Calculated properties

SbSBr in No. 12 by DD-r2SCANH -> calculated band gap 2.41 eV [expt.: SbSBr (SbSI type, Pnma): band gap 2.22 eV]
Lu$_2$Ga in No. 139, lattice parameters set to Y$_2$Ga values by SCAN -> calculated band gap 0.00 eV
SrCaS6 in P-4 by CAM-B3LYP -> calculated band gap 5.63 eV
InAl$_2$BAs$_4$ in No. 38, lattice parameters set to InAl$_2$BP$_4$ values by HSE06 -> calculated band gap 0.69 eV
ordered HfTe$_{0.75}$Se$_{0.25}$ in No. 107 by rVV10 -> calculated band gap 0.00 eV
MgPbC4N4S4 in I-4, on the lattice of MgHgC4N4S4 by HSE06 -> calculated band gap 3.35 eV
K$_2$AgSbO$_4$ in No. 82 by DD-r2SCANH -> calculated band gap 3.85 eV
LaPtAs in No. 109, (110) in-plane biaxial strain of +3% by HSE03 -> calculated band gap 0.00 eV
NaMgP in P4/nmm by M05 -> calculated band gap 3.35 eV
fergusonite LuNbO$_4$, (001) in-plane biaxial strain of -1% by PBEsol0+SOC -> calculated band gap 5.91 eV
Rb$_2$CdI$_3$Cl in No. 71, lattice parameters set to Rb$_2$MgI$_3$Cl values by EV93 -> calculated band gap 2.25 eV
IrCo$_4$ in No. 166 by LDA -> calculated band gap 0.00 eV
InBNP in No. 156, at p = 2.5 GPa by PBEsol0 -> calculated band gap 1.47 eV
Rb$_2$HgBr$_3$Cl in No. 8 by RS-DDH -> calculated band gap 4.31 eV
Ba$_6$S$_5$Te in No. 12 by HSE06 -> calculated band gap 2.80 eV
SnPbSi in No. 44 by HSE12s -> calculated band gap 0.00 eV